Tl3PO4 in P63 by r²SCAN -> net moment 0.00 μB/atom
BaZnSi in P63/mmc, (10-12) surface by GGA-PBE -> surface energy 0.63 J/m2